Computed values

Compound, Space group, Case, Theory, Density of states within about 0.4 eV of the Fermi level [states/eV per atom]
Co₈NbZr₃, R3m, "Ta_Zr (next to 12 Co, 1 Nb and 3 Zr), 16.7% Ta", r²SCAN, 1.252